First-principles data

m-HfO$_{2}$, complex formed by substitutional Ba on the Hf site and Cu in an interstitial position, charge -3, atom: Ba with 7 O at 2.39 to 2.63 Å and 1 Cu at 2.97 Å, part of the defect / r²SCAN / ground-state q$_{Bader}$(Ba): 1.54 e